Calculated properties

DFT (r2SCAN) gives Cu6ScO8 (111) (No. 225) an adsorption energy of O by r2SCAN of 2.72 eV, an adsorption energy of OH by r2SCAN of 0.46 eV and an adsorption energy of O less that of OH by r2SCAN of 2.26 eV.
DFT (r2SCAN) gives Sc4Co3Pt (001) (No. 47) an adsorption energy of O by r2SCAN of -2.539 eV.
DFT (r2SCAN) gives Nb3W2Mo4 (I4/mmm) (slab: large) an adsorption energy of O by r2SCAN of -2.28 eV.
DFT (r2SCAN) predicts that MgCoNi (001) (No. 38) has an adsorption energy of O by r2SCAN of -1.441 eV.
DFT (r2SCAN) gives alpha-MgPd3 (114) (No. 139) an adsorption energy of O by r2SCAN of 0.71 eV, an adsorption energy of CO by r2SCAN of -2.24 eV and an adsorption energy of O less that of CO by r2SCAN of 2.948 eV.
DFT (r2SCAN) predicts that the (103) surface of La3V2N6 (I4/mmm) (slab: large) has an adsorption energy of O by r2SCAN of -2.504 eV.
DFT (r2SCAN) gives orthorhombic gadolinium nickelate (121) an adsorption energy of O by r2SCAN of 2.25 eV.
DFT (r2SCAN) gives NiIr3 (112) (No. 139) an adsorption energy of O by r2SCAN of 0.30 eV, an adsorption energy of CO by r2SCAN of -2.23 eV and an adsorption energy of O less that of CO by r2SCAN of 2.536 eV.
DFT (r2SCAN) gives Ta4MoC4 (001) (No. 87) an adsorption energy of O by r2SCAN of -1.30 eV, an adsorption energy of C by r2SCAN of 0.46 eV and an adsorption energy of C less that of O by r2SCAN of 1.75 eV.
DFT (r2SCAN) predicts that the (100) surface of YB12 (Fm-3m) (slab: large) has an adsorption energy of O by r2SCAN of -1.445 eV.
DFT (r2SCAN) predicts that YMgCo2Ni2 (011) (No. 44) has an adsorption energy of O by r2SCAN of -1.576 eV.
DFT (r2SCAN) predicts that ZrNb3C4 (01-18) (No. 166) has an adsorption energy of O by r2SCAN of -0.182 eV.